DFT results

1. Zr2Nb3CrN6 (space group P3m1), spins alternating (10-10) planes: hybrid DFT (HSE06) theoretical band-gap energy 0.00 eV
2. ZrMo₂CrN₄ (space group No. 156): hybrid DFT (HSE06) theoretical band-gap energy 0.00 eV
3. TiRu4In (space group F-43m): HISS theoretical band-gap energy 0.00 eV
4. TaNbPdS6 (space group Cm): rev-vdW-DF2 theoretical band-gap energy 0.00 eV